Calculated properties

Q: What does ωB97X-D3(BJ) give for gaseous BMe⁺ (doublet, cation of: methylboron)?
A: The zero-point energy correction is 0.956 eV, the min. harmonic vib. freq. is 618 cm^-1 and the largest harmonic wavenumber is 3084 cm^-1.

Task: estimate the ωB97X-D3(BJ) result for gaseous InMe(OMe)⁻ (singlet, anion of: methoxo(methyl)indium).
Answer: zero-point energy correction 2.001 eV

Task: estimate the ωB97X-D3(BJ) result for gaseous Pt(CO)2(NH3)⁺ (doublet, cation of: amminedicarbonylplatinum).
Answer: zero-point energy correction 1.506 eV

Task: estimate the ωB97X-D3(BJ) result for gaseous Si(OH)(OtBu)⁺ (doublet, cation of: (tert-butoxo)(hydroxo)silicon).
Answer: zero-point energy correction 3.831 eV

Task: estimate the ωB97X-D3(BJ) result for gaseous Cu(hfac)⁺ (doublet, cation of: (hexafluoroacetylacetonato)copper).
Answer: zero-point energy correction 1.853 eV

Task: estimate the ωB97X-D3(BJ) result for gaseous HfF3(NH3)⁺ (singlet, cation of: amminetrifluorohafnium).
Answer: zero-point energy correction 1.224 eV, min. harmonic vib. freq. 63 cm^-1 and largest harmonic wavenumber 3518 cm^-1

Q: What does ωB97X-D3(BJ) give for gaseous GeH2(NMe2)2⁺ (doublet, cation of: bis(dimethylamino)germane)?
A: The zero-point energy correction is 4.906 eV.

Q: What does ωB97X-D3(BJ) give for gaseous Mg(SMe)2 (name: bis(methanethiolato)magnesium)?
A: The zero-point energy correction is 2.133 eV.

Task: estimate the ωB97X-D3(BJ) result for gaseous Cu(NEtMe) (name: (ethylmethylamido)copper).
Answer: zero-point energy correction 2.980 eV

Q: What does ωB97X-D3(BJ) give for gaseous GaH2(NHtBu)⁻ (doublet, anion of: (tert-butylamido)dihydridogallium) (remark: the ion is at best metastable)?
A: The zero-point energy correction is 4.070 eV.

Q: What does ωB97X-D3(BJ) give for gaseous GaMe2Et (name: ethyldimethylgallium)?
A: The zero-point energy correction is 3.702 eV.

Task: estimate the ωB97X-D3(BJ) result for gaseous TiCl(NH2)3⁻ (doublet, anion of: triamidochlorotitanium).
Answer: zero-point energy correction 2.005 eV

Task: estimate the ωB97X-D3(BJ) result for gaseous MoO2(OH)2⁻ (doublet, anion of: dihydroxodioxomolybdenum).
Answer: zero-point energy correction 0.893 eV, min. harmonic vib. freq. 181 cm^-1 and largest harmonic wavenumber 3905 cm^-1

Task: estimate the ωB97X-D3(BJ) result for gaseous NClBr2⁻ (doublet, anion of: dibromochloroamine).
Answer: zero-point energy correction 0.117 eV

Task: estimate the ωB97X-D3(BJ) result for gaseous In(SiH3)⁻ (doublet, anion of: (silyl)indium).
Answer: zero-point energy correction 0.601 eV, min. harmonic vib. freq. 216 cm^-1 and largest harmonic wavenumber 2052 cm^-1

Task: estimate the ωB97X-D3(BJ) result for gaseous Nb(NtBu)F⁺ (doublet, cation of: (tert-butylimido)fluoroniobium).
Answer: zero-point energy correction 3.522 eV